Calculated properties

MACE-MPA-0 (machine-learned potential) gives SrZnO<sub>2</sub> (strontium zincate) (Pna2<sub>1</sub>, orthorhombic) a Voigt–Reuss–Hill shear modulus of 18.09 GPa, an aggregate Young's modulus Y (VRH) of 50.31 GPa, a ν<sub>VRH</sub> of 0.390, a v<sub>L</sub> (polycrystal) of 4.632 km/s, a speed of sound (shear waves, polycrystal) of 1.965 km/s and a θ<sub>D</sub> from elastic constants of 260.4 K.
MACE-MPA-0 (machine-learned potential) predicts that Y<sub>3</sub>Pt<sub>2</sub>AuZn<sub>3</sub> (P-62m, hexagonal) has a Voigt–Reuss–Hill shear modulus of 32.69 GPa, an aggregate Young's modulus Y (VRH) of 87.18 GPa, an elastic constant C<sub>11</sub> of 123.3 GPa, an elastic constant C<sub>12</sub> of 61.70 GPa, an elastic constant C<sub>13</sub> of 74.51 GPa and an elastic constant C<sub>33</sub> of 116.5 GPa.
MACE-MPA-0 (machine-learned potential) gives TiAlBr<sub>5</sub>Cl (P1, triclinic) a Voigt–Reuss–Hill shear modulus of 20.92 GPa, an aggregate Young's modulus Y (VRH) of 49.49 GPa, an ω<sub>max</sub>(Γ) of the simulation cell of 265.4 cm^-1, a ν<sub>VRH</sub> of 0.183, a v<sub>L</sub> (polycrystal) of 3.674 km/s and a speed of sound (shear waves, polycrystal) of 2.289 km/s.
EAM (force field) gives TaW<sub>8</sub> (I4/mmm, tetragonal) a Voigt–Reuss–Hill shear modulus of 145.1 GPa, an aggregate Young's modulus Y (VRH) of 373.6 GPa, an elastic constant C<sub>11</sub> of 474.9 GPa, an elastic constant C<sub>12</sub> of 203.5 GPa, an elastic constant C<sub>13</sub> of 201.4 GPa and an elastic constant C<sub>33</sub> of 476.7 GPa.
PBEsol predicts that K<sub>2</sub>BeGeCl<sub>6</sub> (R3, rhombohedral) has a Voigt–Reuss–Hill shear modulus of 3.14 GPa, an aggregate Young's modulus Y (VRH) of 8.35 GPa, an elastic constant C<sub>11</sub> of 16.65 GPa, an elastic constant C<sub>12</sub> of 8.47 GPa, an elastic constant C<sub>13</sub> of 5.96 GPa and an elastic constant C<sub>33</sub> of 7.30 GPa.
LDA gives Te<sub>2</sub>As<sub>2</sub>S (C2/m, monoclinic) a Voigt–Reuss–Hill shear modulus of 25.31 GPa, an aggregate Young's modulus Y (VRH) of 62.92 GPa and a ν<sub>VRH</sub> of 0.243.
GFN1-xTB (tight binding) predicts that Al<sub>3</sub>GaP<sub>3</sub>Sb (Amm2, orthorhombic) has a Voigt–Reuss–Hill shear modulus of 32.54 GPa, an aggregate Young's modulus Y (VRH) of 84.46 GPa, an ω<sub>max</sub>(Γ) of the simulation cell of 383.7 cm^-1, a ν<sub>VRH</sub> of 0.298, a theoretical Vickers hardness (H<sub>v</sub>, empirical model) of 4.914 GPa and a v<sub>L</sub> (polycrystal) of 5.787 km/s.
MACE-MPA-0 (machine-learned potential) predicts that Ti6SiC2 (P-6) has a Voigt–Reuss–Hill shear modulus of 52.68 GPa, an aggregate Young's modulus Y (VRH) of 141.2 GPa, an ω<sub>max</sub>(Γ) of the simulation cell of 319.9 cm^-1, an enthalpy of mixing ΔH<sub>mix</sub> from the P-62m end members Ti<sub>2</sub>Si and Ti<sub>2</sub>C of -43.32 meV/atom, a ν<sub>VRH</sub> of 0.340 and a v<sub>L</sub> (polycrystal) of 6.620 km/s.
MEAM (force field) gives Mn<sub>3</sub>Fe<sub>2</sub>Co (Cmm2, orthorhombic) a Voigt–Reuss–Hill shear modulus of 51.58 GPa, an aggregate Young's modulus Y (VRH) of 139.8 GPa, a ν<sub>VRH</sub> of 0.355, a v<sub>L</sub> (polycrystal) of 5.408 km/s, a speed of sound (shear waves, polycrystal) of 2.564 km/s and a θ<sub>D</sub> from elastic constants of 376.9 K.
PET-OMat-S (machine-learned potential) gives Y3Fe2B2N3 (I4/mmm) a Voigt–Reuss–Hill shear modulus of 108.5 GPa, an aggregate Young's modulus Y (VRH) of 268.4 GPa, an elastic constant C<sub>11</sub> of 290.3 GPa, an elastic constant C<sub>12</sub> of 132.2 GPa, an elastic constant C<sub>13</sub> of 85.31 GPa and an elastic constant C<sub>33</sub> of 340.9 GPa.
PET-OMat-S (machine-learned potential) gives SrYCuSe<sub>3</sub> (P2<sub>1</sub>/m, monoclinic) a Voigt–Reuss–Hill shear modulus of 25.29 GPa, an aggregate Young's modulus Y (VRH) of 64.29 GPa, a ν<sub>VRH</sub> of 0.271, a v<sub>L</sub> (polycrystal) of 3.960 km/s, a speed of sound (shear waves, polycrystal) of 2.219 km/s and a θ<sub>D</sub> from elastic constants of 249.1 K.
MEAM (force field) predicts that Mn<sub>6</sub>Fe<sub>2</sub>Co (Immm, orthorhombic) has a Voigt–Reuss–Hill shear modulus of 51.23 GPa, an aggregate Young's modulus Y (VRH) of 138.1 GPa, an ω<sub>max</sub>(Γ) of the simulation cell of 245.2 cm^-1, a ν<sub>VRH</sub> of 0.348, a v<sub>L</sub> (polycrystal) of 5.343 km/s and a speed of sound (shear waves, polycrystal) of 2.580 km/s.
SevenNet-l3i5 (machine-learned potential) gives Ti<sub>3</sub>MoCo<sub>2</sub>Si<sub>3</sub> (Amm2, orthorhombic) a Voigt–Reuss–Hill shear modulus of 57.13 GPa, an aggregate Young's modulus Y (VRH) of 155.2 GPa, a ν<sub>VRH</sub> of 0.358, a v<sub>L</sub> (polycrystal) of 6.590 km/s, a speed of sound (shear waves, polycrystal) of 3.099 km/s and a θ<sub>D</sub> from elastic constants of 434.0 K.
PBEsol gives PbCdSn<sub>2</sub>Te<sub>4</sub> (C2/m, monoclinic) a Voigt–Reuss–Hill shear modulus of 20.15 GPa, an aggregate Young's modulus Y (VRH) of 52.99 GPa, a ν<sub>VRH</sub> of 0.315, a v<sub>L</sub> (polycrystal) of 3.208 km/s, a speed of sound (shear waves, polycrystal) of 1.668 km/s and a θ<sub>D</sub> from elastic constants of 177.7 K.
EAM (force field) predicts that Ta<sub>5</sub>W<sub>4</sub> (I4/mmm, tetragonal) has a Voigt–Reuss–Hill shear modulus of 98.07 GPa, an aggregate Young's modulus Y (VRH) of 258.4 GPa, an elastic constant C<sub>11</sub> of 338.8 GPa, an elastic constant C<sub>12</sub> of 186.1 GPa, an elastic constant C<sub>13</sub> of 183.5 GPa and an elastic constant C<sub>33</sub> of 336.4 GPa.
PET-OMAD-S (machine-learned potential) predicts that W<sub>6</sub>Ag (R-3, rhombohedral) has a Voigt–Reuss–Hill shear modulus of 96.11 GPa, an aggregate Young's modulus Y (VRH) of 258.3 GPa, an elastic constant C<sub>11</sub> of 416.9 GPa, an elastic constant C<sub>12</sub> of 218.4 GPa, an elastic constant C<sub>13</sub> of 187.7 GPa and an elastic constant C<sub>33</sub> of 462.1 GPa.